With DFT (PBEsol), we obtain for MnNiF4 (space group Cmmm) a highest spin magnetic moment among all atomic sites of 4.423 Bohr magnetons.